[PET-OMat-S (machine-learned potential)] ordered Ga0.25Al0.75Sb0.5As0.5 [#6], -1% uniaxial deformation along [010]: softest optical mode frequency at q = 0 (negative if unstable) = 51.70 cm-1